Calculated properties

| Formula | Symmetry | Method | Remark | ΔE_f [eV atom⁻¹] | measured |
|---|---|---|---|---|---|
| RuAl12 | Im-3 | DFT-PBEsol | - | -0.17 | - |
| Ca2PdIn8 | P4/mmm | PET-MAD-S 1.6 (machine-learned potential) | - | -0.44 | - |
| Cs4PtO4 | C2/m | DFT-r2SCAN | - | -1.19 | - |
| La5TlSeS3 | Cm | SOGGA | - | -1.75 | - |
| InAl3P2Sb2 | P3m1 | DFT-PBEsol | - | -0.20 | - |
| HfZr3Pd2 | P4mm | DFT-r2SCAN | - | -0.51 | - |
| Sr2Ag2Ga | C2/c | r2SCAN+SOC | doubtful: it includes the strain energy of another functional's geometry | -0.33 | - |
| SrSO3 (strontium sulfite) | P21/m | DFT-r2SCAN | - | -2.41 | SrSO3 (phase not stated): formation enthalpy -1177 kJ/mol (298 K) |